1. TiNiPt2AlGa (space group Pmm2), Pmm2 order with 0% unlike pairs: r2SCAN+rVV10 density of states within about 0.4 eV of the Fermi level 0.635 states/eV per atom